B2 NiMn (Pm-3m) by DFT-PBEsol -> D(E) averaged from about 0.2 eV below to about 0.2 eV above EF 0.780 states/eV per atom, average Fermi velocity 3.284 10⁵ m/s, spin polarisation in the vicinity of the Fermi level -65.18 %, largest local spin magnetic moment μ_spin 3.419 Bohr magnetons, magnetocrystalline anisotropy energy (positive for an easy axis) 0.000 meV/atom, volumetric magnetocrystalline anisotropy Kmc (positive for easy axis, negative for easy plane) 0.000 MJ/m³
cubic SnO2 (Fd-3m, No. 227), shear strain of +4.5% between the [110] and [001] directions by DFT (r2SCAN) -> strain energy per atom 7.307 meV/atom, shearing stress 3.486 GPa
monoclinic PtVMoS6 (Cm, No. 8), at 2 GPa by r²SCAN+rVV10 -> cell volume per atom 17.1 A^3/atom
tetragonal KLaSn2O6 (P4/mmm, No. 123), under uniaxial strain of +2.4% in the [100] direction by vdW-DF-cx -> cell volume per atom 14.0 A^3/atom